* CaZnW₂O₈ in P2: PET-OMAD-S (machine-learned potential) volume per atom 11.9 Å³/atom